Computed values

Compound & Space group & Functional & Total magnetic moment per atom [Bohr magnetons per atom] \\
\hline
hexagonal Gd2Co2Br & P-6m2 & r²SCAN & 2.55 \\